Calculated properties

Q: What does r2SCAN-D4/SMD//B3LYP-D4 give for the aqueous cleavage of the Si-Si bond of SiHF2-SiH3 (a cluster model of silicon) by NH2O⁻ (3 further explicit waters, etchant at 1 mol/L, associative path) (remark: this method missed its lab check; in ωB97M-V/SMD it lies below a neighboring minimum, so is no barrier from that side)?
A: The Gibbs energy of the second transition state relative to the separated reactants (Si-O forms, 25 °C) is -12.6 kJ/mol and the Gibbs energy of the third transition state relative to the separated reactants (H transfer, 25 °C) is -21.1 kJ/mol.

Task: estimate the r2SCAN result for an O atom (bonded to 1 In and 2 Ga; 3.65 Å from the defect) at an O vacancy (charge +2; the missing O was bonded to 1 In and 2 Ga; nearest metals Ga at 1.8 Å, In at 2.1 Å, Ga at 2.6 Å, Ga at 3.2 Å and In at 3.3 Å) in indium gallium oxide (amorphous, 1 In per 2 Ga) (remark: such values missed their lab check; a learned potential made the glass; includes a lasting rearrangement of the glass).
Answer: quadrupole coupling C_Q of ¹⁷O 5.10 MHz and field-gradient asymmetry η 0.55